Computed values

rev-vdW-DF2 run on elementary step CHNC* + * → CNC* + H* on Co(0001) (remark: not checked against measurements) finished: reaction energy at infinite separation of the adsorbed species = 0.05 eV
r2SCAN+rVV10 run on α-cristobalite SiO2(101) with 4.9 single silanols per nm², loss peak (mostly the O-H stretch of weakly hydrogen-bonded OH bonded to Si; the lower in wavenumber of 2 such) in the infrared difference spectrum (after less before, reacting groups only, field normal to the surface, 20 cm-1 line width) of the step Hf-O-H* + ZrCl4 → Hf-O-ZrCl3* + HCl (earlier: HfCl4 binds at O-H and loses Cl as HCl, then H2O replaces the grafted group's Cl with OH, releasing HCl (three times)), 1.6 nm² cell (remark: not checked against measurements; the product may have lower forms) finished: IIR lost per cell (one line of equal height) = 3.1 km/mol
ωB97M-V//ωB97X-D3(BJ) run on gaseous FNO2, name: nitryl fluoride (remark: not checked against measurements; spin-contaminated) finished: VDE at the anion's greatly elongated equilibrium geometry = 3.75 eV
HSE06 on r2SCAN geometries run on amorphous In-Ga-O with In:Ga = 1:1, O atom (bonded to 1 In and 2 Ga; 3.90 Å from the defect) at interstitial H (charge +1; as a hydroxyl; nearest metals Ga at 2.4 Å, In at 2.6 Å, In at 2.6 Å, In at 2.9 Å and In at 3.2 Å) (remark: such values missed their lab check; a learned potential made the glass) finished: ¹⁷O quadrupolar coupling constant C_Q = -4.37 MHz
r2SCAN+rVV10 run on antipolar Pbca-HfO2 with 18.8% of the host cations replaced by erbium and 4.69% of the oxygen sites left vacant to compensate, relaxed lattice parameters and positions (zero stress), one Hf26Er6O61 SQS, no configurational averaging (remark: not checked against measurements; a more distorted form of the stress-free antipolar phase is lower) finished: minimum pseudocubic lattice parameter = 5.065 Å, intermediate-length cell edge in the pseudocubic setting = 5.116 Å, largest pseudocubic lattice parameter = 5.237 Å
rev-vdW-DF2 run on elementary step CH3CHCH2* → CH3CHCH* + H* over the silicon-terminated (021) facet of C49-phase TiSi2 (axis convention a < c < b) (remark: this method missed its lab check; the barrier may be too low, as DFT didn't follow the whole path) finished: Ea from the adsorbed reactant = 0.85 eV, ETS relative to the gas-phase reactant = -0.27 eV
transition-state theory on CCSD(T)//PBE0-D3(BJ) run on gas-phase reaction Ge2H6 + NH3 → GeH3(NH2) + GeH4 (remark: not checked against measurements; the barrier from the reactants' complex may be much higher) finished: log10 of the rate per molecule in s⁻¹ at a co-reactant partial pressure of 100 Pa and 200 °C = -17.3, log10 of the rate per molecule in s⁻¹ at a co-reactant partial pressure of 100 Pa and 300 °C = -13.6, log10 of the rate per molecule in s⁻¹ at a co-reactant partial pressure of 100 Pa and 400 °C = -11.0
LAK run on interstitial O in a stack of amorphous ZrO2 between TiN(001) electrodes with 5.2 more O per nm², 1.7 Å from the electrode's outer plane at interface 2, 8.6×10¹³ per cm² (remark: one site in one model) finished: defect-to-electrode electron transfer (Bader charge analysis) = -1.02, Bader charge on O = -1.19 e
r²SCAN run on ZnInGaO4 (space group R3m), modeled as an ordered crystal finished: interatomic separation r(In-O) for the 6 O atoms closest to In = 2.19 Å, In–O bond-stretching force constant (6 nearest O neighbours) = 4.3 eV/Å²
HSE06-D3(BJ)//r2SCAN+rVV10 run on fluorinated Y2O3(111) surface of the bixbyite phase at a F coverage of 3.1 nm⁻², reaction Y* + F* + Al(CH3)3(g) → Y(CH3)* + AlF(CH3)2(g) at a top Y atom (originally bonded to 3 O and 3 F), simulation cell with a 1.94 nm² cross-section parallel to the surface (remark: not checked against measurements) finished: reaction energy of the ligand's uptake = 0.85 eV
a collision-limit estimate on CCSD(T)//PBE0-D3(BJ) run on gas-phase reaction TaCl4(OCH2CF3) → TaCl4 + OCH2CF3 (remark: not checked against measurements) finished: upper limit of log10 k∞ (k∞ in s⁻¹) at 200 °C = -24.1, upper limit of log10 k∞ (k∞ in s⁻¹) at 300 °C = -16.4, upper limit of log10 k∞ (k∞ in s⁻¹) at 400 °C = -11.0
RPBE-D3//r2SCAN+rVV10 run on SiF2 adsorbed on β-Si3N4(0001) with 6.0 NH2 and 6.0 NH per nm², coverage 0.67 per nm², reacted: SiNH2F2 (with NH2 from the surface, on Si) (remark: not checked against measurements; other products may be lower) finished: reactive chemisorption energy, gas-phase reference (negative = exothermic) = -1.64 eV
RPBE run on Ru2Si (space group Pnma), V(Ru) (remark: the same calculation in r2SCAN missed its lab check on diffusion in compounds) finished: migration energy along a = 1.66 eV, sum of defect formation energy and migration barrier along a, stoichiometric crystal at 300 °C = 3.04 eV, migration energy along the b axis = 1.40 eV, activation energy for diffusion along b (formation + migration), stoichiometric crystal at 300 °C = 2.78 eV, c-axis migration barrier = 1.66 eV, defect formation energy plus migration barrier along the c axis, stoichiometric crystal at 300 °C = 3.04 eV
r²SCAN run on polar orthorhombic (Pca2_1) ZrO2, La on 6.25% of cation sites, compensating O vacancies on 1.56% of O sites, uncompensated O vacancies on 1.56% of O sites, unstressed, one Zr30La2O62 special quasi-random structure, single-domain, long axis labelled 1, positive 3 along the polarization relative to the fluorite parent phase (remark: not checked against measurements; the gap is narrow, which makes responses unsure) finished: C11 = 319 GPa, C22 = 348 GPa, C33 = 346 GPa, C23 = 116 GPa, C13 = 97 GPa, C12 = 124 GPa
PBE0-D3(BJ)/SMD//B3LYP-D4 run on attack by the O atom of aqueous NH2OH on In2O3 (modeled by the In(OH)2(H2O)-OIn(OH)2(H2O) cluster) with rupture of the In–O bond, pathway with the entering group first bound to the metal, at 1 M etchant with 3 more explicit waters (remark: this method missed its lab check; in ωB97M-V/SMD it lies below a neighboring minimum, so is no barrier from that side; includes the metal's uptake of water; the metal may hold too few waters; forms with a further bridge, which can be much lower, were left out) finished: Gibbs free energy of the second transition state (H transfer) relative to the separated reactants at 25 °C = -29.8 kJ/mol
r2SCAN ΔSCF on r2SCAN+rVV10 geometries run on clean (110) surface of molybdenum, surface Mo atom (bonded to 10 Mo, and to Ga of the adsorbate; 0.1 Å below the adsorbate-free surface's top heavy atom; one of 3 alike) beside reacted GaEt3 (split into C4H10Ga (on Mo) and C2H5 (on Mo)), adsorbed at an areal density of 0.89/nm² (remark: its lab check passed, but had no case like this; other products may be lower) finished: Mo 3d5/2 binding energy (referenced to the Fermi level, calibrated to one measured line) = 227.55 eV, Mo 3d5/2 BE shift from the substrate signal = -0.34 eV, initial-state term of ΔEB(Mo 3d5/2) relative to the substrate line = -0.26 eV, relaxation contribution to the Mo 3d5/2 chemical shift with respect to the substrate peak = -0.08 eV
PBEsol + harmonic transition-state theory on rescaled r2SCAN geometries and vibrations run on RhSi (space group Pnma), N migration by the interstitial mechanism, in the slowest direction, along [100] (remark: not checked against measurements) finished: log10 of the diffusion coefficient in m²/s at 100 °C = -29.9, log10 of the diffusion coefficient in m²/s at 400 °C = -19.2, log10 of the diffusion coefficient in m²/s at 800 °C = -14.2, apparent activation energy of the diffusion coefficient at 400 °C = 1.78 eV, log₁₀[D₀/(m² s⁻¹)] at 400 °C = -5.8
LDA on r2SCAN+rVV10 geometries run on freestanding HfO2 membrane with (111) faces and 5 cation layers, derived from the polar oIII polymorph (Pca2_1), Ps along c, 2 × (F⁻ adsorbed on the + face, F replacing O on the − face) per cell of area 45 Å² (remark: not checked against measurements; includes the effect of the field from its faces' net charge) finished: slab excess energy over the bulk crystal and isolated HF and H2O at 0 K, divided by the combined area of both faces = 0.539 J m-2, E_form referenced to monoclinic P21/c bulk and free molecular HF and H2O at 0 K = 199.6 meV per cation, energy of reaction of HF with the clean slab to give surface charges and H2O, per charge pair (negative if downhill) = -3.168 eV
r2SCAN+rVV10 run on Si44N62H26 supercell representing amorphous SiN:H with 20 at% H, one HF molecule, at one cell's bottleneck, in a ring of 7 Si and 7 N atoms, centred 0.88 Å from the nearest atom of the undisturbed glass, closest contact H to H 1.09 Å, at the transition state (remark: the glass is a bond-switching model; for the intact gas, which may also react with the glass) finished: highest harmonic frequency from the guest-only partial Hessian = 2400 cm-1, 2nd largest harmonic wavenumber of the guest species with the host immobilized = 1030 cm-1, 3rd highest harmonic vibrational wavenumber of the guest in the rigid glass = 720 cm-1, 4th highest harmonic frequency of the guest (host atoms fixed) = 420 cm-1, 5th highest harmonic frequency of the guest (host atoms fixed) = 250 cm-1
PBE0-D3(BJ)/SMD//B3LYP-D4 with no outer waters and a literature proton hydration energy run on aqueous half-reaction [MoO(OH)3(H2O)] + H2O + e⁻ ⇌ [Mo(OH)5(H2O)]⁻ (remark: the same calculation in ωB97M-V/SMD missed its lab check; the method's mean absolute error on like measurements is 0.38 V) finished: standard redox potential (vs. SHE) = -1.19 V
PBEsol ΔSCF on r2SCAN geometries run on a-SiO2 between two Ru(0001) contacts (1.1 extra O/nm²), O atom (bonded to 2 Si at 1.59 to 1.62 Å with an angle of 161°; 5.0 Å into the amorphous SiO2 from the electrode's outer plane) in a stack (remark: atoms' shifts narrowly missed their lab check; one small model of the interface; the oxide's binding energies are probably too high) finished: O 1s binding energy relative to the Fermi level, calibrated to one measured line = 532.85 eV
r2SCAN+rVV10 run on rock-salt MgO with 1 Be for Mg in 16 formula units, (111) film at +1% biaxial strain, space group Cm (remark: not checked against measurements) finished: strain energy with respect to the stress-free structure = 4.3 meV per formula unit, mean biaxial stress (negative if compressive) = 3.8 GPa
optB88-vdW//rev-vdW-DF2 run on cyclo[CH2CH2CH2CH2CH2] on Ni-terminated δ-Ni2Si(100) (axes b < a < c) (remark: the same calculation in rev-vdW-DF2 missed its lab check on binding energies) finished: Gibbs free energy change on adsorption (harmonic) at 200 °C and 10 Pa = 0.39 eV, Gibbs free energy change on adsorption (harmonic) at 300 °C and 10 Pa = 0.63 eV, Gibbs free energy change on adsorption (harmonic) at 400 °C and 10 Pa = 0.87 eV
CCSD(T)//PBE0-D3(BJ) run on the gas-phase reaction HfCl3(OCH2CF3) → HfCl3 + OCH2CF3 (remark: not checked against measurements) finished: bond dissociation energy at 298 K (as an enthalpy) = 526.5 kJ/mol